First-principles data

ordered Mg₀.₅Zn₀.₅S₀.₇₅Te₀.₂₅ (space group Cmmm) by DFT-r2SCAN → atomic volume 19 Å3/atom